Calculated properties

## Fe2/Mo(110), lowest-energy structure found, unreacted with the surface
r²SCAN+rVV10 results
remark: this method missed its lab check
island binding energy per atom with respect to well-separated adatoms (> 0 if bound): 0.14 eV
adatom detachment energy (one atom, final state an isolated adatom): 0.28 eV
excess energy per atom relative to the bulk metal: 0.52 eV
cluster binding energy per atom with respect to atoms in vacuum (> 0 if bound): 4.37 eV

## CF adsorbed on Si(111), with one H on each top Si atom, coverage 0.87 per nm², reacted: CHF (with H from the surface, on Si)
r²SCAN+rVV10 results
remark: not checked against measurements
adsorption energy with surface reaction, referenced to the gas-phase molecule (exothermic negative): -3.40 eV

## ordered Hf0.5Zr0.5O2 (Pc), vacancy–Ga defect pair (Va(O)–Ga(Hf)), polar orthorhombic phase, Hf and Zr in alternate (001) planes, charge +2, spin 1/2, on the O site with 2 Hf and 1 Zr at a mean 2.11 Å, about C1 symmetry, nucleus: O with 1 Hf at 2.07 Å, 2 Zr at 2.07 to 2.19 Å and 1 Ga at 2.37 Å, 2.71 Å from the atom with the most spin
DD-PBE0 on HSE06 geometries results
isotropic hyperfine parameter a for ¹⁷O: -8.12 MHz
anisotropic ¹⁷O hyperfine coupling constant b (A∥ = a + 2b): -6.39 MHz
¹⁷O quadrupolar coupling constant CQ: -1.62 MHz
Voronoi spin population of the atom: 0.035 electrons

## solution-phase equilibrium [Ta(C2H3O2)(OH)5]⁻ ⇄ [TaO(C2H3O2)(OH)4]²⁻ + H⁺ (solvent: water), ligand, in any protonation state: acetate
PBE0-D3(BJ)/SMD//B3LYP-D4 with no outer waters and a literature proton hydration energy results
remark: the same calculation in ωB97M-V/SMD missed its lab check; the method's mean absolute error on like measurements is 4.1 log units
dissociation constant (pKa, 25 °C): 11.6

## the aqueous cleavage of the Si-B bond of SiH2(OH)-BH3⁻ (a cluster model of boron-doped silicon) by NH2O⁻, 3 further explicit waters, etchant at 1 mol/L, direct path with no adduct
ωB97M-V/SMD//B3LYP-D4 results
remark: this method missed its lab check; continuum solvation is poor at so high a charge
electronic energy ΔE of the prereaction complex referenced to the free reactants: -43.7 kJ/mol
electronic energy of TS1 relative to separated reactants, H transfer: 69.7 kJ/mol
electronic energy of the intermediate relative to separated reactants, bond intact: 8.2 kJ/mol
electronic energy of the second transition state relative to the separated reactants (Si-O forms and Si-B breaks): 13.8 kJ/mol
electronic energy of the exit-channel complex relative to the separated-reactant asymptote: -153.4 kJ/mol

## InP (110) surface, no adsorbates, etch step SF4(g) → 2 F (each on 1 In) + SF2 (on 1 P) (SF4 breaking its S-F bond), 1.47 nm² surface cell
r²SCAN+rVV10 results
remark: the saddle may be that of another motion
change in activation energy on including zero-point energy, with the barrier taken from the path's initial configuration: -0.02 eV
ZPVE correction to the saddle-point energy relative to isolated reactants: -0.02 eV

## SiH4 adsorbate on the Si termination of TaSi2(10-12) with an existing CH3O adlayer (7.9 CH3O nm⁻²), surface cell area 1.53 nm²
rev-vdW-DF2 results
remark: the surface itself rearranges; the layer rearranges into a lower form than its reference; an adsorbed state may be short-lived; it may split as it lands; the layer has a lower arrangement that the search missed; the search may have missed a lower arrangement of the layer; may include a further rebuilding of the surface
Si–H bond distance in the adsorbate: 1.49 angstrom

## indium zinc oxide (amorphous, 1 In per 3 Zn), Zn atom (bonded to 3 O; to 4 O without the defect; 1.82 Å from the defect) at an O vacancy with one H 2.4 Å away (charge -1; as H on metal; the missing O was bonded to 1 In and 3 Zn; the metals nearest to the vacant site are In at 1.7 Å, Zn at 1.8 Å, Zn at 2.0 Å, Zn at 2.3 Å and In at 3.3 Å)
DFT-r2SCAN results
remark: such values missed their lab check; a learned potential made the glass; it may ionize in a larger cell; metals trap two of the electrons, and in HSE06 such forms are almost never as stable as charge +1
⁶⁷Zn quadrupole coupling C_Q (eQV_zz/h): 15.4 MHz
ηQ: 0.55

## gas-phase dissociation CoCp(CO)(thf) → Co(CO)(thf) + Cp, thf: tetrahydrofuran
B2GP-PLYP-D3(BJ)//ωB97X-D3(BJ) results
remark: not checked against measurements; a ground state's spin is unsure; spin-contaminated; an electronic state is unsure
bond dissociation energy at 0 K: 2.93 eV

## amorphous Ta2O5 between TiN(001) electrodes with 5.2 more O per nm², O atom (bonded to 1 H at 0.97 Å, 1 Ti at 2.06 Å and 1 Ta at 2.13 Å; bonded to the added H; 2.0 Å into the amorphous Ta2O5 from the electrode's outer plane) at interstitial H (2.4 Å into the amorphous Ta2O5 from the electrode's outer plane) in a stack
LAK ΔSCF on r²SCAN geometries results
remark: atoms' shifts narrowly missed their lab check; one small model of the interface
O 1s chemical shift relative to the same atom in the absence of the defect: 1.94 eV

## bond-breaking step that turns adsorbed RuH2(PF3)4 into adsorbed RuH(PF3)4 plus hydrogen adatom on Al/Ru-terminated RuAl(110)
rev-vdW-DF2 results
remark: this method missed its lab check; an earlier saddle may be higher; further bonds break past the saddle; the top lies below the separated reactants or products
TS energy vs. gas-phase reactant: -1.22 eV

## bare Pd(111) substrate, ordered monolayer of the amine C8H19N (R-NH2 → RNH2*, R = octyl), 3.81 × 10¹⁴ molecules/cm², 1 per cell
rev-vdW-DF2 results
remark: this kind of calculation missed its lab check; r2SCAN+rVV10's magnetism here may be an artefact; such tilts were far too large
tail-group tilt (from surface normal): 49 deg

## Ga on Ru's site in amorphous Ru50Ti50, mean over sites
PBEsol on r²SCAN geometries results
remark: not checked against measurements; a learned potential made the glass; sites were chosen for an easy hop of the host's atom
defect-pair binding energy with a neighbouring V_Ru (positive: attractive, negative: repulsive): -0.07 eV
migration barrier into a neighboring Ru vacancy: 0.45 eV

## dissociation of adsorbed SiHOC(CH3)(CHC(CH3)(O)) into adsorbed acetylacetonate (acac) and adsorbed SiH on the Co/Si-terminated (110) surface of CoSi2, acac: acetylacetonate
RPBE//rev-vdW-DF2 results
remark: not checked against measurements
energy change of the surface reaction, each species adsorbed on its own: -0.55 eV

## clean GaAs(110), reaction Sb(CH3)3(g) → Sb(CH3)2* + CH3* (dissociative adsorption; Sb(CH3)2 goes to the As atom and CH3 to the Ga atom) at two bonded surface atoms (bare Ga and bare As), 1.35 nm² cell
r²SCAN+rVV10 results
TS distance between the Sb and As atoms that become bonded: 3.08 angstrom
TS distance between the C and Ga atoms that become bonded: 2.09 angstrom
transition-state interatomic distance of the Sb–C bond broken in the reaction: 2.80 angstrom
lower bound on the imaginary frequency of the transition state: 171 cm⁻¹

## zinc-blende AlAs (F-43m), vacancy of Al next to a vacancy of As, charge 0, atom: As with 4 Al at 2.41 to 2.51 Å, 4.0 Å from the defect
PBEsol ΔSCF on r²SCAN geometries results
remark: such values missed their lab check; one k-point can split like atoms by about 0.3 eV
As 3d XPS chemical shift relative to the defect-free host: 0.36 eV

## copper (Cu) (Fm-3m), ordered alloy formed by replacing 1 out of every 16 Cu atoms with Nb, neutral Im-3m Cu15Nb cell, [110] uniaxial tensile loading, all other stresses relaxed to zero
DFT-r2SCAN results
true stress σ at a tensile strain of 1%: 1.22 GPa
true stress σ at a tensile strain of 2.5%: 2.59 GPa
true stress σ at a tensile strain of 5%: 3.91 GPa
true stress σ at a tensile strain of 6.2%: 4.10 GPa
true stress σ at a tensile strain of 7.5%: 4.01 GPa
true stress σ at a tensile strain of 10%: 2.62 GPa

## β-Si3N4(0001) with 6.0 surface NH2 and 6.0 surface NH species per square nanometre, reaction N-SiH(NMe2)2* + NH2 → N-SiH(NH2)(NMe2)* + NMe2 (ligand's substitution by a radical; following N-H* + SiH(NMe2)3 → N-SiH(NMe2)2* + HNMe2; the grafted Si is bonded to one NH of the surface), 1.50 nm² surface cell
transition-state theory on HSE06-D3(BJ)//r²SCAN+rVV10 results
remark: not checked against measurements; a barrierless path may exist
log10 of the reaction rate per free site in s⁻¹ from the gas at 1 Torr and 100 °C: 0.0
log10 of the reaction rate per free site in s⁻¹ from the gas at 1 Torr and 200 °C: 0.4
log10 of the reaction rate per free site in s⁻¹ from the gas at 1 Torr and 300 °C: 0.7
log10 of the reaction rate per free site in s⁻¹ from the gas at 1 Torr and 400 °C: 0.9

## Si–N bond cleavage by H3PO4 at Si(NH2)2-NH in the Si(NH2)2NH(SiH2NH)3 ring (silicon nitride cluster model) in aqueous solution, associative pathway, 3 additional explicit waters, etchant concentration 1 mol/L
r²SCAN-D4/SMD//B3LYP-D4 results
remark: this method missed its lab check
Gibbs free energy of the reactant complex relative to the separated reactants at 25 °C: -22.9 kJ/mol
Gibbs free energy of the first transition state (Si-O bond formation) relative to the separated reactants at 25 °C: 13.4 kJ/mol
relative Gibbs energy of intermediate 1 (adduct, 25 °C, separated reactants = 0): -36.8 kJ/mol
G(TS2) − G(separated reactants) for H transfer at 25 °C: -41.6 kJ/mol
ΔG(separated reactants → adduct Int2) at 25 °C: -44.3 kJ/mol
ΔG‡ for Si-N bond cleavage via TS3 measured from the separated reactants at 25 °C: -26.6 kJ/mol

## the reaction HCOOH* → HCO* + OH* on Ir(111) precovered with 1.9 (MeCp) per nm², 1.61 nm² cell
harmonic transition-state theory on RPBE//rev-vdW-DF2 results
log10(k_rev/s⁻¹) at 300 °C, per site at unit coverages: 8.3

## amorphous Ga2O3, O atom (bonded to 3 Ga; 3.96 Å from the defect) at interstitial H (charge +1; as a hydroxyl; nearest metals Ga at 2.4 Å, Ga at 2.4 Å, Ga at 2.5 Å, Ga at 2.5 Å and Ga at 2.6 Å)
HSE06 on r²SCAN geometries results
remark: such values missed their lab check; a learned potential made the glass
NQCC C_Q for ¹⁷O: 6.62 MHz

## cubic boron nitride (BN) (F-43m), B-site Mn, charge +1, spin 1/2, about D2d symmetry, nucleus: B with 4 N at 1.56 to 1.57 Å, 3.62 Å from the atom with the most spin, mean of 4 alike
DFT-HSE06 results
remark: in a test radical the isotropic part was over 25% off the all-electron value
smallest-magnitude ¹¹B A-tensor principal component: -0.42 MHz
middle ¹¹B hyperfine tensor eigenvalue (ordered by magnitude): -0.46 MHz
boron-11 HFC principal value (largest in magnitude): 1.31 MHz
core-polarization contribution to the ¹¹B isotropic hyperfine coupling constant: -0.01 MHz

## Pt(001)/PbTiO3(001)/SrRuO3(001) capacitor, listed top to bottom, with SrO-ended SrRuO3 and tetragonal P4mm PbTiO3, in short circuit, 17 cation planes thick, ending in TiO2, cubic perovskite SrRuO3 and fcc Pt strained to fit the film, abrupt single-domain model, polarized away from the top interface, at the interface that the polarization points toward
r²SCAN+rVV10 results
remark: not checked against measurements
interfacial separation (outermost film cations to first electrode plane): 1.94 angstrom
vertical buckling in the electrode's terminating layer at the interface: 0.28 angstrom
electrode Bader charge (half nearest the interface): -0.13 e/nm²
average Bader charge of the film's outermost O atoms: -1.29 e
Δz_max of the film's O beyond its outermost cations: -0.19 angstrom

## 4H-carborundum, C–Mg defect pair (C(i)–Mg(Si)), 4H polytype, charge -1, spin 1/2, on the quasi-cubic site of Si, about Cs symmetry, nucleus: C with 3 Si at 1.82 Å and 1 Mg at 2.05 Å, 2.95 Å from the atom with the most spin, mean of 2 alike
r²SCAN on HSE06 geometries results
Voronoi spin population of the atom: 0.012 electrons

## CO2* → CO* + O* step on Mo3Si(110) with Si termination and 3.0 CO per nm² preadsorbed, surface cell area 1.35 nm²
r²SCAN+rVV10//rev-vdW-DF2 results
remark: the same calculation in rev-vdW-DF2 missed its lab check on clean surfaces' barriers
transition-state energy relative to the adsorbed reactant: 0.57 eV
reverse activation barrier from the separately adsorbed products: 1.62 eV
change in apparent activation energy relative to the clean surface, both measured from the gas phase: 0.00 eV

## a-GeS2, one HF molecule, single-cell bottleneck, center-to-nearest-atom distance 3.3 Å in the pristine glass, closest approach 2.70 Å between H and S
r²SCAN on r²SCAN+rVV10 geometries results
remark: not checked against measurements; a learned potential made the glass
bottleneck energy of the easiest permeation path through the glass, relative to the permeant in vacuum: -0.16 eV
Ea for diffusion (highest transition state on the easiest route through the glass vs. the most stable site): 0.39 eV

## gas-phase ligand-exchange reaction Ni(acac)2 + SiCl4 → Ni(acac)Cl + SiCl3OC(CH3)(CHC(CH3)(O)), acac: acetylacetonate
ωB97M-V//ωB97X-D3(BJ) results
remark: not checked against measurements; a ground state's spin is unsure
enthalpy of the activated complex at 298 K relative to the separated-reactant asymptote (triplet route, elementary step 1 of 2): 0.0 kJ/mol

## gaseous Sn(OH)(acac), name: (acetylacetonato)(hydroxo)tin
G0W0@ωB97X-D3(BJ)//ωB97X-D3(BJ) results
remark: not checked against measurements
negative of the energy of occupied level 20 relative to vacuum, counted from the highest, degenerate levels grouped: 23.0 eV
negative of the energy of occupied level 21 relative to vacuum, counted from the highest, degenerate levels grouped: 24.3 eV
negative of the energy of occupied level 22 relative to vacuum, counted from the highest, degenerate levels grouped: 25.1 eV
negative of the energy of occupied level 23 relative to vacuum, counted from the highest, degenerate levels grouped: 29.1 eV
negative of the energy of occupied level 24 relative to vacuum, counted from the highest, degenerate levels grouped: 31.9 eV

## alpha-cristobalite SiO2 (101) surface carrying 4.9 × 10¹⁴ single silanols/cm², band of the antisymmetric Ru-C stretch of CH bonded to two C and Ru (mixed with the skeletal bend at CH bonded to two C and Ru; one mode per cell) at the reacting site before the step O-Ru(C5H5)* + H2O + H2O → O-Ru(OH)* + CpH + H2O (earlier: RuCp2 binds at O-H and loses Cp as CpH), cell area 1.6 nm²
r²SCAN+rVV10 results
remark: not checked against measurements
out-of-plane IR intensity per cell: 0.7 km/mol

## rutile TiO2 (P42/mnm), Ga on Ti's site next to interstitial H, charge 0
DFT-r2SCAN results
Bader charge on a single O atom at 2.8 Å from the defect centre: -1.18 e
q_Bader(Ti) averaged over 2 atoms 2.9 Å from the defect center: 2.33 e
q_Bader(O) averaged over 2 atoms 3.0 Å from the defect center: -1.19 e
Bader charge on a single Ti atom at 3.4 Å from the defect centre: 2.35 e
Bader charge on a single O atom at 3.5 Å from the defect centre: -1.18 e
Bader charge on a single Ti atom at 3.8 Å from the defect centre: 2.36 e

## interstitial H near the interface of pseudomorphic Si on Si0.75Ge0.25(001), 6.8 Å deep in the Si from interface 1, bonds to 2 Si at charge +1 vs. 1 Si at charge -1
DFT-HSE06 results
remark: one site in one model; a metastable level; its depth differs with its charge; this method missed its lab check
defect transition level (+1/0) above EV of Si0.75Ge0.25: 0.70 eV
trap level (+1/0) below EC of Si0.75Ge0.25: 0.31 eV
defect level (+1/0) above EV of silicon: 0.86 eV
(+1/0) charge transition level below the CBM of Si: 0.12 eV

## InGaZnO4 (amorphous, low density, 4.75 g/cm³), O atom (bonded to 1 In, 1 Ga and 1 Zn; to 2 In, 1 Ga and 1 Zn without the defect; 2.95 Å from the defect) at an O vacancy (charge +2; the missing O was bonded to 1 In, 1 Ga and 2 Zn; nearest metals Zn at 1.9 Å, Ga at 2.2 Å, In at 2.6 Å, Zn at 2.7 Å and Zn at 3.0 Å)
HSE06 on r²SCAN geometries results
remark: such values missed their lab check; a learned potential made the glass; includes a lasting rearrangement of the glass
NQCC C_Q for ¹⁷O: 4.32 MHz